tetragonal SrNiAgGe in P4/nmm, no. 129; PBEsol (remark: without LO-TO splitting); highest Γ-point phonon frequency 265 cm-1
Rh8Al in I4/mmm; PBEsol (remark: without LO-TO splitting); highest Γ-point phonon frequency 292 cm-1
monoclinic Sc3Hf2NbN6 in C2/m, no. 12; PBEsol (remark: without LO-TO splitting); highest Γ-point phonon frequency 599 cm-1
hexagonal YFe6Si6 in P6/mmm, no. 191; PET-OMat-S (machine-learned potential) (remark: without LO-TO splitting); highest Γ-point phonon frequency 513 cm-1
tetragonal Ti2TaSb in P4/mmm, no. 123; PBEsol (remark: without LO-TO splitting); highest Γ-point phonon frequency 256 cm-1
monoclinic Cr5Mn in C2/m, no. 12; MEAM (force field) (remark: without LO-TO splitting); highest Γ-point phonon frequency 287 cm-1
Ag2CuSnSe4 in I-42m; SevenNet-l3i5 (machine-learned potential) (remark: without LO-TO splitting); highest Γ-point phonon frequency 201 cm-1
cubic Hf2Co6B in Fm-3m, no. 225; PET-OMat-S (machine-learned potential) (remark: without LO-TO splitting); highest Γ-point phonon frequency 641 cm-1
monoclinic Hf2Zr2N3 in C2/m, no. 12; PET-MAD-S 1.6 (machine-learned potential) (remark: without LO-TO splitting); highest Γ-point phonon frequency 556 cm-1
tetragonal Fe5PtPd3Ni in P4mm, no. 99; PET-OMat-S (machine-learned potential) (remark: without LO-TO splitting); highest Γ-point phonon frequency 249 cm-1
trigonal HfZrC in P3m1, no. 156; PBEsol (remark: without LO-TO splitting); highest Γ-point phonon frequency 572 cm-1
monoclinic LiFeSn2O6 in C2/c, no. 15; rigid-ion Morse (force field) (remark: not the ground state; without LO-TO splitting); highest Γ-point phonon frequency 792 cm-1
tetragonal Ta3As in I-4, no. 82; PBEsol (remark: without LO-TO splitting); highest Γ-point phonon frequency 280 cm-1
tetragonal Nb5W4Al in P4/mmm, no. 123; PBEsol (remark: without LO-TO splitting); highest Γ-point phonon frequency 326 cm-1
tetragonal Ta2MoCo in P4/mmm, no. 123; EAM (force field) (remark: without LO-TO splitting); highest Γ-point phonon frequency 211 cm-1
orthorhombic VPd5 in Cmmm, no. 65; PBEsol (remark: without LO-TO splitting); highest Γ-point phonon frequency 230 cm-1
orthorhombic Sr2AgZn in Amm2, no. 38; PBEsol (remark: without LO-TO splitting); highest Γ-point phonon frequency 144 cm-1
tetragonal Sc5SiSe4 in I4/m, no. 87; PBEsol (remark: without LO-TO splitting); highest Γ-point phonon frequency 364 cm-1
monoclinic ScGaO3 in C2/c, no. 15; MACE-MPA-0 (machine-learned potential) (remark: without LO-TO splitting); highest Γ-point phonon frequency 689 cm-1
orthorhombic WPt5 in Cmmm, no. 65; EAM (force field) (remark: without LO-TO splitting); highest Γ-point phonon frequency 158 cm-1
NbWS3Se in Pm; rVV10 (remark: without LO-TO splitting); highest Γ-point phonon frequency 373 cm-1
tetragonal Ti5NiGa4 in P4/mmm, no. 123; PBEsol (remark: without LO-TO splitting); highest Γ-point phonon frequency 270 cm-1
Zr2AuGe2 in P4/mbm; PET-OMat-S (machine-learned potential) (remark: without LO-TO splitting); highest Γ-point phonon frequency 267 cm-1
tetragonal Zr2PtSi2 in P4/mbm, no. 127; PBEsol (remark: without LO-TO splitting); highest Γ-point phonon frequency 448 cm-1
PtAg2Cu3 in R3m; EAM (force field) (remark: without LO-TO splitting); highest Γ-point phonon frequency 241 cm-1
rhombohedral Mg3ZrCu4 in R-3m, no. 166; PBEsol (remark: without LO-TO splitting); highest Γ-point phonon frequency 277 cm-1
trigonal Hf2VC3 in P-3m1, no. 164; PBEsol (remark: without LO-TO splitting); highest Γ-point phonon frequency 669 cm-1
orthorhombic V3GaC in Cmcm, no. 63; PBEsol (remark: without LO-TO splitting); highest Γ-point phonon frequency 714 cm-1
orthorhombic dicalcium manganate in Pbam, no. 55; MACE-MPA-0 (machine-learned potential) (remark: without LO-TO splitting); highest Γ-point phonon frequency 566 cm-1
cubic ScAuZnAl in F-43m, no. 216; PBEsol (remark: without LO-TO splitting); highest Γ-point phonon frequency 240 cm-1
CoNi2Zn in I4/mmm; MACE-MPA-0 (machine-learned potential) (remark: without LO-TO splitting); highest Γ-point phonon frequency 253 cm-1
monoclinic CuSnSbSe3 in P21/m, no. 11; SevenNet-l3i5 (machine-learned potential) (remark: without LO-TO splitting); highest Γ-point phonon frequency 172 cm-1